{"compound": "5-layer stack of WSe2 in AbA BcB CaC AcA BaB stacking", "system": "stacking order: bottom → top, anions: uppercase", "method": "optB86b-vdW", "remark": "not checked against measurements", "interplanar spacing across the van der Waals gap between layers 1 and 2 from the bottom [angstrom]": 3.197, "interplanar spacing across the van der Waals gap between layers 2 and 3 from the bottom [angstrom]": 3.198, "interplanar spacing across the van der Waals gap between layers 3 and 4 from the bottom [angstrom]": 3.187, "interplanar spacing across the van der Waals gap between layers 4 and 5 from the bottom [angstrom]": 3.198}
{"compound": "a 5-layer stack of BN in Ab Ca Ac Ba Ab stacking", "system": "sites lettered from the bottom, anions in capitals", "method": "optB86b-vdW", "remark": "not checked against measurements", "interplanar spacing across the van der Waals gap between layers 1 and 2 from the bottom [angstrom]": 3.255, "interplanar spacing across the van der Waals gap between layers 2 and 3 from the bottom [angstrom]": 3.263, "interplanar spacing across the van der Waals gap between layers 3 and 4 from the bottom [angstrom]": 3.248, "interplanar spacing across the van der Waals gap between layers 4 and 5 from the bottom [angstrom]": 3.271}
{"compound": "5-layer stack of WS2 in AbA CaC AbA CaC AcA stacking", "system": "stacking order: bottom → top, anions: uppercase", "method": "rev-vdW-DF2", "remark": "not checked against measurements", "interplanar spacing across the van der Waals gap between layers 1 and 2 from the bottom [angstrom]": 3.051, "interplanar spacing across the van der Waals gap between layers 2 and 3 from the bottom [angstrom]": 3.050, "interplanar spacing across the van der Waals gap between layers 3 and 4 from the bottom [angstrom]": 3.050, "interplanar spacing across the van der Waals gap between layers 4 and 5 from the bottom [angstrom]": 3.056}